DFT results

[r2SCAN+rVV10] orthorhombic Pca21 HfO2 in which Ce occupies 12.5% of the cation sites as a cluster of neighbouring dopants, supercell of Hf28Ce4O64, σij = 0 for all components: mean static relative permittivity at constant strain = 23.6, static dielectric constant along the long a axis at fixed strain = 20.8, low-frequency dielectric constant along [010], clamped cell = 25.2, polar-axis (c) static dielectric constant, strain-clamped = 24.9
[LDA on r2SCAN+rVV10 geometries] a free-standing (110) film of 5 cation layers cut from α-PbO2-type (Pbcn) SnO2, indexed on a 4.7 × 5.7 × 5.2 Å cell, bare (remark: not checked against measurements): surface formation energy (mean of both faces) = 1.53 J m-2, energy above the bulk P42/mnm rutile phase = 408.2 meV per cation, E_bulk(parent crystal) − E_bulk(rutile, P42/mnm) = 36.8 meV per cation, absolute difference in E_vac between the top and bottom surfaces = 0.00 eV
[PBEsol (partly with r2SCAN force constants) + T-matrix and Boltzmann transport] rutile germanium(IV) oxide (space group P42/mnm, no. 136), N-on-O substitution (NO), neutral defect, S = 1/2, directionally averaged (remark: the same calculation in r2SCAN missed its lab check; leaves out scattering by the defect's spin or reorientation): defect density threshold for 10% suppression of κph at T = 300 K = 3.4e+20 cm^-3
[BEEF-vdW on rescaled rev-vdW-DF2 geometries] Ti substituting for one Ir atom at a depth of 0.6 Å in Si-terminated IrSi(011), shortest axis b, longest axis c (remark: the same calculation in rev-vdW-DF2 missed its lab check on pure metals): E_sub (Ti replacing Ir, solid Ti and Ir as references) = 0.34 eV, E_seg (vs. equivalent site 3.5 Å deep, negative when this site is preferred) = 0.32 eV
[r2SCAN meta-GGA] MgO (space group Fm-3m), B on Mg's site next to B on Mg's site, charge 0, C2 symmetry, local vibrational mode: the 6th highest of 6 (remark: the structure may be metastable in r2SCAN; may lie within the host's longitudinal optical band): fractional contribution to the mode's kinetic energy from the defect's other boron atom = 0.30, kinetic energy distribution (KED) fraction for one of the two B atoms in the defect = 0.16, KE(O)/KE(mode) for O at 1.49 Å from defect B (higher ratio of 2 such atoms) = 0.09, fractional contribution to the mode's kinetic energy from the smaller contributor of 2 oxygen atoms 1.49 Å from the defect's boron = 0.05, modal KE fraction (O neighbour, 1.61 Å from defect B) = 0.02, modal KE fraction (O neighbour, 1.62 Å from defect B) = 0.02
[transition-state theory on PBE0-D3(BJ)] gas-phase reaction InMe2(dmp) + H2O → InMe2(OH) + NMe2Pr, dmp: 3-dimethylaminopropyl (remark: not checked against measurements; the barrier from the reactants' complex may be much higher): lg(k′/s⁻¹) at 200 °C and 100 Pa coreactant partial pressure, pseudo-first-order = -5.5, lg(k′/s⁻¹) at 300 °C and 100 Pa coreactant partial pressure, pseudo-first-order = -4.1, lg(k′/s⁻¹) at 400 °C and 100 Pa coreactant partial pressure, pseudo-first-order = -3.1
[r2SCAN meta-GGA] amorphous InGaZnO4, O atom (bonded to 1 In, 1 Ga and 3 Zn; 3.21 Å from the defect) at an O vacancy holding two H (charge +2; as one H on metal and a hydroxyl; the missing O was bonded to 1 Ga and 3 Zn; nearest metals Zn at 1.8 Å, Zn at 1.9 Å, Zn at 2.7 Å, Ga at 3.1 Å and In at 3.4 Å) (remark: such values missed their lab check; a learned potential made the glass): electric quadrupole coupling constant C_Q of the O-17 nucleus = -2.82 MHz, asymmetry ηQ of the quadrupole coupling tensor = 0.81
[DFT (PBEsol)] hydroxylated m-HfO2(-111) with 2.3 terminal and 2.3 bridging OH groups per nm², band of the antisymmetric deformation of CH3 bonded to Si (6 modes per cell) at the reacting site after the step O-H* + SiMe3Cl → O-SiMe3* + HCl, cell area 1.3 nm² (remark: such values missed their lab check in r2SCAN+rVV10; the product may have lower forms): intensity-weighted centroid of the harmonic frequencies = 1392 1/cm